First-principles data

| Crystal | Case | Method | Remark | Mean bond distance of the stretching bonds [Å] | Cartesian interatomic force constant along the bond [eV/Å²] |
|---|---|---|---|---|---|
| α-cristobalite SiO2(101) surface with 4.9 single silanol groups per nm² | band of the symmetric C-H stretch of CH2 bonded to two C (one mode per cell) at the reacting site after the step Ru(chd)(CO)3 → Ru(chd)(CO)2* + CO (chd = 1,3-cyclohexadiene), 1.6 nm² cell | r²SCAN+rVV10 | the product may have lower forms | 1.098 | 28.5 |